{"compound": "AsS3Sc", "space_group": "Pnma, #62", "system": "substitutional bismuth impurity at the arsenic site (Bi_{As}), 1 in 8", "method": "mBEEF", "remark": "doubtful: it includes the strain energy of another functional's geometry", "substitution energy [eV]": -0.7}